Q: What does a mean-field microkinetic model on rev-vdW-DF2 (worse than guessing on published processes) give for thermal ALD of TiN on N/Ti-terminated TiN(100) using Ti(C₆H₆)₂ and then (CH₃)₂NNH₂ (doses: 10 Pa for 2 s then 100 Pa for 10 s, with 5 s purges) (remark: this model missed its lab check; the model lacks some of a nitride's states, so a lack of growth may be false; growth from the precursor alone may be false; the model has no sink for the precursor's carbon, so any that stays limits growth; no growth of TiN; that may be false, as this functional puts deposition too far uphill)?
A: The net per-cycle N growth at 100 °C is 0.00 atoms/nm², the net per-cycle Ti growth at 100 °C is 0.00 atoms/nm², the net per-cycle N growth at 300 °C is 0.065 atoms/nm² and the net per-cycle Ti growth at 300 °C is 0.065 atoms/nm².